amorphous phase of In-Ga-Zn-O with 2:3:1 cation stoichiometry, In atom (bonded to 5 O at 2.08 to 2.16 Å), quenched structure 8, no defects by HSE06 on r2SCAN geometries (remark: such values missed their lab check, which had only other elements; a learned potential made the glass) => quadrupole coupling constant C_Q of ¹¹⁵In 307 MHz
O/Ru(0001) at θ = 1/4 ML, hcp hollow sites, (2×2), band of the skeletal bend at N bonded to two C and two Ru (mixed with the rock of CH3 bonded to N; symmetric Ru-N stretch of N bonded to two C and two Ru; the highest in wavenumber of 3 such; one mode per cell) at the reacting site after the step Ti(NMe2)4 → Ti(NMe2)3* + NMe2*, supercell cross-section 1.0 nm² by GGA-PBEsol (remark: such values missed their lab check in r2SCAN+rVV10; the product may have lower forms) => vibrational frequency in the harmonic approximation 511 cm⁻¹